DFT results

According to r2SCAN, an O atom (bonded to 2 Ga and 1 Zn; 4.00 Å from the defect) at interstitial H (charge -1; as a hydroxyl; nearest metals Zn at 2.4 Å, Ga at 2.4 Å, Zn at 2.4 Å, Zn at 2.6 Å and Ga at 3.2 Å) in amorphous Ga-Zn-O with Ga:Zn = 1:1 (remark: such values missed their lab check; a learned potential made the glass; metals trap two of the electrons; includes a lasting rearrangement of the glass) has a ¹⁷O quadrupolar coupling constant C_Q of 5.69 MHz and an EFG asymmetry parameter η of 0.54.
At the LAK on r2SCAN geometries level, an O atom (bonded to 2 In and 2 Ga; 2.78 Å from the defect) at interstitial H (charge +1; as a hydroxyl; nearest metals Ga at 2.3 Å, Ga at 2.6 Å, In at 2.7 Å, Ga at 2.8 Å and In at 3.0 Å) in amorphous InGaZnO_x (In/Ga/Zn molar ratio 1/2/1) (remark: such values missed their lab check; a learned potential made the glass) shows a ¹⁷O quadrupolar coupling constant C_Q of -1.99 MHz.
According to HSE06 on r2SCAN geometries, an O atom (bonded to 3 Ga; 2.32 Å from the defect) at interstitial H (charge -1; as H on metal; nearest metals Ga at 1.6 Å, Ga at 1.8 Å, Zn at 2.8 Å, Ga at 3.1 Å and In at 3.2 Å) in amorphous InGaZnO_x (In/Ga/Zn molar ratio 1/4/1) (remark: such values missed their lab check; a learned potential made the glass; usually not the lowest form at this charge) has a ¹⁷O quadrupolar coupling constant C_Q of 6.09 MHz.
According to HSE06 on r2SCAN geometries, an O atom (bonded to 2 Ga and 1 Zn; 3.24 Å from the defect) at an O vacancy (charge 0; the missing O was bonded to 2 Ga and 2 Zn; nearest metals Zn at 1.6 Å, Zn at 1.6 Å, Ga at 1.9 Å, Ga at 2.5 Å and Ga at 3.5 Å) in amorphous Ga-Zn-O with Ga:Zn = 2:1 (remark: such values missed their lab check; a learned potential made the glass) has a ¹⁷O quadrupolar coupling constant C_Q of 5.42 MHz.
According to HSE06 on r2SCAN geometries, an O atom (bonded to 1 In and 2 Ga; 3.72 Å from the defect) at interstitial H (charge -1; as a hydroxyl; nearest metals Zn at 2.3 Å, In at 2.5 Å, Zn at 2.5 Å, In at 2.7 Å and In at 3.0 Å) in amorphous In-Ga-Zn oxide (In:Ga:Zn = 3:1:1) (remark: such values missed their lab check; a learned potential made the glass; metals trap two of the electrons, and in HSE06 such forms are almost never as stable as charge +1) has a ¹⁷O quadrupolar coupling constant C_Q of 5.42 MHz.
According to r2SCAN, an O atom (bonded to 1 In and 2 Zn; to 2 In and 2 Zn without the defect; 3.00 Å from the defect) at an O vacancy holding one H (charge +1; as H on metal; the missing O was bonded to 1 Ga and 3 Zn; nearest metals Zn at 1.8 Å, Zn at 2.0 Å, Zn at 2.3 Å, Ga at 2.9 Å and Zn at 3.4 Å) in amorphous InGaZnO_x (In/Ga/Zn molar ratio 2/1/3) (remark: such values missed their lab check; a learned potential made the glass) has a ¹⁷O quadrupolar coupling constant C_Q of 2.78 MHz and an EFG asymmetry parameter η of 0.03.
At the LAK on r2SCAN geometries level, an O atom (bonded to 3 Ga at 1.85 to 2.01 Å) in amorphous Ga2O3 (defect-free, quenched sample 8) (remark: such values missed their lab check; a learned potential made the glass) shows a ¹⁷O quadrupolar coupling constant C_Q of 5.25 MHz.
According to LAK on r2SCAN geometries, an O atom (bonded to 1 In and 2 Ga at 1.81 to 2.10 Å) in amorphous In-Ga-O with In:Ga = 1:1 (melt-quench model no. 6, without defects) (remark: such values missed their lab check; a learned potential made the glass) has a ¹⁷O quadrupolar coupling constant C_Q of 4.78 MHz.
According to HSE06 on r2SCAN geometries, an O atom (neighbours In at 2.08 Å (which has 5 O), In at 2.09 Å (5 O), In at 2.24 Å (6 O); 2.63 Å from the defect) at an O vacancy (charge +2; the missing O was bonded to 2 In and 1 Ga; nearest metals Ga at 2.1 Å, In at 2.3 Å, In at 2.4 Å, In at 3.4 Å and In at 3.6 Å) in amorphous In-Ga-O with In:Ga = 2:1 (remark: such values missed their lab check; a learned potential made the glass) has a ¹⁷O quadrupolar coupling constant C_Q of 5.39 MHz and an EFG asymmetry parameter η of 0.69.
According to LAK on r2SCAN geometries, an O atom (bonded to 1 In and 2 Ga; 3.00 Å from the defect) at an O vacancy holding one H (charge +1; as H on metal; the missing O was bonded to 1 In, 1 Ga and 1 Zn; nearest metals In at 1.7 Å, Zn at 2.1 Å, Ga at 2.4 Å, In at 3.2 Å and In at 3.4 Å) in amorphous InGaZnO_x (In/Ga/Zn molar ratio 2/3/1) (remark: such values missed their lab check; a learned potential made the glass; includes a lasting rearrangement of the glass) has a ¹⁷O quadrupolar coupling constant C_Q of 5.05 MHz.
According to LAK on r2SCAN geometries, an O atom (bonded to 2 In and 2 Zn; 3.95 Å from the defect) at an O vacancy (charge 0; the missing O was bonded to 3 In and 1 Zn; nearest metals In at 1.2 Å, In at 2.2 Å, In at 2.4 Å, Zn at 2.6 Å and In at 3.6 Å) in amorphous In-Zn-O with In:Zn = 2:1 (remark: such values missed their lab check; a learned potential made the glass; it may ionize in a larger cell) has a ¹⁷O quadrupolar coupling constant C_Q of 3.23 MHz.
According to LAK on r2SCAN geometries, an O atom (bonded to 4 In; 3.88 Å from the defect) at interstitial H (charge -1; as a hydroxyl; nearest metals In at 2.6 Å, In at 2.7 Å, In at 2.7 Å, In at 2.9 Å and In at 3.5 Å) in amorphous In2O3 (remark: such values missed their lab check; a learned potential made the glass; it may ionize in a larger cell; metals trap two of the electrons, and in HSE06 such forms are almost never as stable as charge +1; includes a lasting rearrangement of the glass) has a ¹⁷O quadrupolar coupling constant C_Q of -1.52 MHz.
According to r2SCAN, an O atom (bonded to 3 Ga and 1 Zn; to 2 Ga and 1 Zn without the defect; 2.54 Å from the defect) at an O vacancy with one H 2.0 Å away (charge -1; as H on metal; the missing O was bonded to 3 Ga; the metals nearest to the vacant site are Ga at 1.2 Å, Ga at 1.5 Å, Ga at 2.9 Å, Ga at 3.3 Å and Ga at 3.5 Å) in amorphous Ga-Zn oxide (Ga:Zn = 5:1) (remark: such values missed their lab check; a learned potential made the glass; metals trap two of the electrons; includes a lasting rearrangement of the glass) has a ¹⁷O quadrupolar coupling constant C_Q of 2.54 MHz and an EFG asymmetry parameter η of 0.46.
According to LAK on r2SCAN geometries, an O atom (bonded to 1 In and 3 Ga; 3.38 Å from the defect) at an O vacancy (charge +2; the missing O was bonded to 2 In and 2 Ga; nearest metals In at 2.0 Å, Ga at 2.3 Å, Ga at 2.4 Å, In at 2.5 Å and In at 3.5 Å) in amorphous In-Ga oxide (In:Ga = 1:2) (remark: such values missed their lab check; a learned potential made the glass) has a ¹⁷O quadrupolar coupling constant C_Q of 1.48 MHz.
According to LAK on r2SCAN geometries, an O atom (bonded to 2 Ga and 1 Zn; 3.29 Å from the defect) at interstitial H (charge -1; as H on metal; nearest metals Zn at 1.6 Å, Zn at 2.0 Å, Zn at 2.7 Å, Zn at 2.9 Å and Zn at 3.0 Å) in amorphous Ga-Zn-O with Ga:Zn = 1:2 (remark: such values missed their lab check; a learned potential made the glass; usually not the lowest form at this charge; includes a lasting rearrangement of the glass) has a ¹⁷O quadrupolar coupling constant C_Q of 3.64 MHz.
According to LAK on r2SCAN geometries, an O atom (bonded to 2 In, 1 Ga and 1 Zn; 3.97 Å from the defect) at interstitial H (charge -1; as a hydroxyl; nearest metals In at 2.6 Å, In at 2.6 Å, Ga at 2.7 Å, In at 2.7 Å and Ga at 3.0 Å) in amorphous In-Ga-Zn oxide (In:Ga:Zn = 3:2:1) (remark: such values missed their lab check; a learned potential made the glass; it may ionize in a larger cell; metals trap two of the electrons, and in HSE06 such forms are almost never as stable as charge +1; the sign means little, as η is near 1) has a ¹⁷O quadrupolar coupling constant C_Q of -3.19 MHz.
According to r2SCAN, an O atom (bonded to 3 In and 1 Zn; 3.75 Å from the defect) at two interstitial H from a split H2 (charge 0; as one H on metal and a hydroxyl; the metals nearest to either H are In at 1.8 Å, In at 2.6 Å, In at 2.6 Å, In at 2.6 Å and In at 2.7 Å) in amorphous In-Ga-Zn oxide (In:Ga:Zn = 4:1:1) (remark: such values missed their lab check; a learned potential made the glass) has a ¹⁷O quadrupolar coupling constant C_Q of 1.76 MHz and an EFG asymmetry parameter η of 0.22.
At the HSE06 on r2SCAN geometries level, an O atom (bonded to 2 Ga and 1 Zn; 3.15 Å from the defect) at an O vacancy holding one H (charge -1; as H on metal; the missing O was bonded to 4 Zn; nearest metals Zn at 1.6 Å, Zn at 1.8 Å, Zn at 1.8 Å, Zn at 2.3 Å and Zn at 3.1 Å) in amorphous InGaZnO_x (In/Ga/Zn molar ratio 1/3/6) (remark: such values missed their lab check; a learned potential made the glass; metals trap two of the electrons, and in HSE06 such forms are almost never as stable as charge +1) shows a ¹⁷O quadrupolar coupling constant C_Q of 6.17 MHz.
According to r2SCAN, an O atom (bonded to 2 In and 1 Zn; 3.25 Å from the defect) at interstitial H (charge -1; as H on metal; nearest metals In at 1.8 Å, In at 2.3 Å, In at 2.4 Å, In at 3.6 Å and In at 3.7 Å) in amorphous In-Zn oxide (In:Zn = 5:1) (remark: such values missed their lab check; a learned potential made the glass; usually not the lowest form at this charge; includes a lasting rearrangement of the glass) has a ¹⁷O quadrupolar coupling constant C_Q of 3.67 MHz and an EFG asymmetry parameter η of 0.38.
At the HSE06 on r2SCAN geometries level, an O atom (bonded to 1 Ga and 2 Zn; 3.75 Å from the defect) at interstitial H (charge +1; as a hydroxyl; nearest metals Zn at 2.4 Å, Zn at 2.5 Å, Zn at 2.5 Å, Zn at 2.6 Å and Zn at 2.6 Å) in amorphous Ga-Zn-O with Ga:Zn = 1:5 (remark: such values missed their lab check; a learned potential made the glass) shows a ¹⁷O quadrupolar coupling constant C_Q of 4.55 MHz.
At the HSE06 on r2SCAN geometries level, an O atom (neighbours Ga at 1.81 Å (which has 4 O), Ga at 1.82 Å (4 O); 3.42 Å from the defect) at an O vacancy with one H 2.1 Å away (charge -1; as H on metal; the missing O was bonded to 1 In, 1 Ga and 1 Zn; the metals nearest to the vacant site are Zn at 1.5 Å, Ga at 1.6 Å, In at 2.4 Å, Ga at 3.1 Å and Zn at 3.3 Å) in amorphous In-Ga-Zn oxide (In:Ga:Zn = 1:3:2) (remark: such values missed their lab check; a learned potential made the glass; the structure isn't a minimum in HSE06; metals trap two of the electrons, and in HSE06 such forms are almost never as stable as charge +1) shows a ¹⁷O quadrupolar coupling constant C_Q of 5.02 MHz and an EFG asymmetry parameter η of 0.82.
At the HSE06 on r2SCAN geometries level, an O atom (bonded to 1 In, 1 Ga and 2 Zn; 3.60 Å from the defect) at two interstitial H from a split H2 (charge 0; as one H on metal and a hydroxyl; the metals nearest to either H are Zn at 1.6 Å, Ga at 2.4 Å, Zn at 2.5 Å, Ga at 2.6 Å and Zn at 2.7 Å) in low-density a-InGaZnO₄ model with ρ = 5.53 g·cm⁻³ (remark: such values missed their lab check; a learned potential made the glass) shows a ¹⁷O quadrupolar coupling constant C_Q of 3.87 MHz.
According to HSE06 on r2SCAN geometries, an O atom (bonded to 4 Ga; 3.13 Å from the defect) at an O vacancy holding two H (charge +2; as one H on metal and a hydroxyl; the missing O was bonded to 3 Ga; nearest metals Ga at 1.9 Å, Ga at 1.9 Å, Ga at 3.1 Å, Ga at 3.8 Å and Ga at 3.9 Å) in amorphous In-Ga-O with In:Ga = 1:5 (remark: such values missed their lab check; a learned potential made the glass) has a ¹⁷O quadrupolar coupling constant C_Q of -2.35 MHz.
At the r2SCAN level, an O atom (bonded to 3 In and 1 Zn; 3.89 Å from the defect) at an O vacancy holding one H (charge -1; as H on metal; the missing O was bonded to 3 In and 1 Zn; nearest metals In at 2.1 Å, In at 2.1 Å, Zn at 2.2 Å, In at 2.6 Å and Zn at 3.7 Å) in amorphous In-Ga-Zn oxide (In:Ga:Zn = 10:1:1) (remark: such values missed their lab check; a learned potential made the glass; it may ionize in a larger cell; metals trap two of the electrons, and in HSE06 such forms are almost never as stable as charge +1) shows a ¹⁷O quadrupolar coupling constant C_Q of 3.22 MHz and an EFG asymmetry parameter η of 0.59.
According to HSE06 on r2SCAN geometries, an O atom (neighbours Zn at 1.87 Å (which has 4 O), Zn at 1.89 Å (4 O), In at 2.02 Å (6 O); 2.35 Å from the defect) at an O vacancy holding two H (charge 0; as two H on metals; the missing O was bonded to 2 In and 2 Zn; nearest metals Zn at 2.1 Å, Zn at 2.1 Å, In at 2.2 Å, In at 2.8 Å and Zn at 3.2 Å) in amorphous In-Zn-O with In:Zn = 1:5 (remark: such values missed their lab check; a learned potential made the glass) has a ¹⁷O quadrupolar coupling constant C_Q of 4.71 MHz and an EFG asymmetry parameter η of 0.53.